Calculated properties

crystal  system  functional  remark  result
free-standing rutile (P42/mnm) TiO2(101) slab with 5 cation layers  bare  r²SCAN+rVV10  not checked against measurements; the k-mesh can miss a band edge  bulk-referenced electron affinity (average of the two surfaces) 4.59 eV
slab model of the orthorhombic Pca21 Hf0.5Zr0.5O2 (100) surface (free-standing, 6 cation layers)  polar axis c, Hf and Zr in alternate planes, with 1 × (O replaced by 2 F) on each face per 26 Å² cell  HSE06 on r²SCAN+rVV10 geometries  not checked against measurements; the k-mesh can miss a band edge  electron affinity E_vac − EC (bulk EC, surface with positive bound polarization charge) 3.29 eV; electron affinity of the P− face measured from the bulk EC 3.49 eV
slab model of the orthorhombic Pca21 HfO2 (010) surface (free-standing, 4 cation layers)  polar axis c, in-plane lattice relaxed, with areas as cut, bare  HSE06 on r²SCAN+rVV10 geometries  not checked against measurements; the k-mesh can miss a band edge  bulk-referenced electron affinity (average of the two surfaces) 2.57 eV
free-standing rutile (P42/mnm) SnO2(101) slab with 6 cation layers  with 1 NH3 taken up on each face per 27 Å² cell  one-shot HSE06 on r²SCAN+rVV10 orbitals and geometries  not checked against measurements; sensitive to the arrangement of H; a one-shot gap may be too wide; the k-mesh can miss a band edge  bulk-referenced electron affinity (average of the two surfaces) 3.32 eV